DFT results

According to harmonic transition-state theory on optB88-vdW//rev-vdW-DF2, the decomposition of the MoH adsorbate to Mo and H adatoms on molybdenum (321) (remark: the same calculation in rev-vdW-DF2 missed its lab check on barriers) has a log10 of the forward rate constant in s⁻¹ at 200 °C of 11.8, a log10 of the forward rate constant in s⁻¹ at 300 °C of 12.0, a log10 of the forward rate constant in s⁻¹ at 400 °C of 12.2 and a log10 of the reverse rate constant in s⁻¹ at 300 °C, per site at unit coverages of 11.1.

According to harmonic transition-state theory on optB88-vdW//rev-vdW-DF2, the bond scission of adsorbed CH<sub>2</sub>C(CH)C(CH<sub>2</sub>)O that gives CH<sub>2</sub>C(C)C(CH<sub>2</sub>)O* and H* on ruthenium (10-11) (remark: the same calculation in rev-vdW-DF2 missed its lab check on barriers) has a log10 of the forward rate constant in s⁻¹ at 200 °C of 8.4, a log10 of the forward rate constant in s⁻¹ at 300 °C of 9.3, a log10 of the forward rate constant in s⁻¹ at 400 °C of 10.0 and a log10 of the reverse rate constant in s⁻¹ at 300 °C, per site at unit coverages of 4.9.